{"formula": "pristine copper (110) substrate", "case": "surface Cu atom (bonded to 7 Cu, and to Si of the adsorbate; 0.1 Å above the adsorbate-free surface's top heavy atom; one of 2 alike) beside the adsorbed product of the step SiMe3(NMe2) → SiMe3* + NMe2*, at a coverage of 0.93/nm²", "xc": "PBEsol ΔSCF on r²SCAN+rVV10 geometries", "remark": "its lab check passed, but had no case like this; the product may have lower forms", "E_B(Cu 2p3/2) (E_F = 0, calibrated to one experimental line) [eV]": 932.59, "Cu 2p3/2 binding energy shift relative to the substrate peak [eV]": -0.22}
{"formula": "pristine Cu2O(111)", "case": "surface Cu atom (bonded to O; 2.9 Å below the adsorbate-free surface's top heavy atom; one of 3 alike) beside reacted AlMe2(OiPr) (split into C4H10AlO (on Cu and O) and CH3 (on O)), at a coverage of 0.81/nm²", "xc": "r²SCAN ΔSCF on r²SCAN+rVV10 geometries", "remark": "its lab check passed, but had no case like this; another termination may be more stable; the surface is metastable, as it has a lower form; includes a rearrangement of the slab; its calibration, in a metal, may not carry over; other products may be lower; less sure for a transition metal in a compound", "binding energy E_b of the copper 2p3/2 level with respect to the vacuum level of the surface without adsorbates (calibrated to one measured line) [eV]": 937.58}